First-principles data

At the r2SCAN+rVV10 level, P4132 Mo3Al2C(100) on Im-3m Ta(110), fit 4 shows an ideal work of separation of 4.88 J m-2, a shortest interatomic distance across the interface of 2.09 Å and a contact potential across the interface of -0.690 eV. According to HSE06 with r2SCAN's spin-orbit shift, 1L-Mg(OH)$_{2}$/1L-ZrSSe (remark: unreliable, as it has next to no gap) has a calculated bandgap of ZrSSe of 1.38 eV and a calculated bandgap of Mg(OH)$_{2}$ of 4.69 eV. At the r2SCAN+rVV10 level, NbSb$_{2}$ (20-1)/CaMoO$_{4}$ (001) shows a shortest interatomic distance across the interface of 2.34 Å and an interface dipole (ID) of 0.445 eV. According to r2SCAN+rVV10 with HSE06 band edges, a Ni$_{3}$Sn$_{4}$ (001) contact on AlSb (100) (remark: this method failed a lab check: a barrier's change between two metals on one substrate) has an n-type SBH of 1.15 eV and a p-type SBH of 0.405 eV. At the r2SCAN+rVV10 level, R3m GeTe(11-20) on Fm-3m MgO(100) shows an ideal work of separation of 0.358 J m-2, a shortest interatomic distance across the interface of 3.20 Å and an interface dipole (ID) of 0.141 eV. At the DFT-r2SCAN level, Cl in Ag at 500 K shows a free energy of grain boundary segregation of -0.496 eV, a ΔE$_{seg}$ (deepest site) of -0.677 eV and a solute-induced volume change ΔV per solute atom of 6.50 Å^3. At the r2SCAN+rVV10 level, Zr (0001)/Lu$_{2}$Si$_{2}$O$_{7}$ (110) shows a shortest interatomic distance across the interface of 2.22 Å and an interface dipole (ID) of 1.54 eV. According to r2SCAN+rVV10, Sr$_{3}$Sn$_{2}$O$_{7}$ (100)/BiInO$_{3}$ (110) has an ideal work of separation of 1.02 J m-2, a shortest interatomic distance across the interface of 2.17 Å and an interface dipole (ID) of -1.75 eV. At the r2SCAN+rVV10 level, Ti (10-10)/Sr$_{4}$P$_{2}$O (101) shows a shortest interatomic distance across the interface of 2.46 Å and an interface dipole (ID) of 2.71 eV. According to r2SCAN+rVV10 with HSE06 band edges, Pnma Ni2Si(101) on P-3m1 SrMg2As2(0001) (remark: this method failed a lab check: a barrier's change between two metals on one substrate) has an n-type SBH of 0.810 eV and a p-type SBH of 1.05 eV. At the r2SCAN+rVV10 level, Pm-3m TlBr(110) on C2/c LaNbO4(010) shows an ideal work of separation of 0.451 J m-2, a shortest interatomic distance across the interface of 2.62 Å and an interface dipole (ID) of -0.104 eV. According to r2SCAN+rVV10 with HSE06 band edges, monoclinic Ga$_{2}$O$_{3}$ (100) with a RbO (001) overlayer has a ΔE$_{v}$ (RbO relative to Ga$_{2}$O$_{3}$) of 3.07 eV and a ΔE$_{c}$ (RbO relative to Ga$_{2}$O$_{3}$) of 2.40 eV. According to r2SCAN with hybrid band edges, amorphous P2O5 on GaN (remark: a learned potential made the glass; this method failed a lab check: barrier for electrons) has a ΔE$_{c}$ (P$_{2}$O$_{5}$ relative to GaN) of 5.25 eV. According to r2SCAN+rVV10, monoclinic MoTe$_{2}$ (001)/AlGaN$_{2}$ (010) [wurtzite (10-10)] (remark: this method failed a lab check: work of separation) has an ideal work of separation of 0.448 J m-2. According to r2SCAN+rVV10 with HSE06 band edges, Cu(001) on Hf-ended SrHfO3(101) (orthorhombic perovskite structure) has an n-type SBH of 2.45 eV. According to r2SCAN+rVV10 with HSE06 band edges, P-4m2 InGaAs2(100) [zincblende (110)] on R-3m CdCN2(01-12) has a ΔE$_{v}$ (InGaAs$_{2}$ relative to CdCN$_{2}$) of 1.50 eV and a ΔE$_{c}$ (InGaAs$_{2}$ relative to CdCN$_{2}$) of -1.54 eV.